| crystal | space group | case | method | remark | result |
|---|---|---|---|---|---|
| diamond cubic Si | Fd-3m | In interstitial migration, path: the lowest for long-range travel, charge +1 | r2SCAN | a rival form or path lies close; this method missed its lab check | migration energy at -2% biaxial strain in the (001) plane for the most favorable orientation 0.972 eV; Em under [110] uniaxial stress at -1% strain (most favourable orientation) 0.972 eV; Em under [110] uniaxial stress at +1% strain (most favourable orientation) 0.974 eV |
| cubic diamond (C) | - | W interstitial migration, path: the lowest for long-range travel, charge 0 | r2SCAN | a rival form or path lies close; it may have changed its form; this method missed its lab check | migration energy at -2% biaxial strain in the (001) plane for the most favorable orientation 4.302 eV |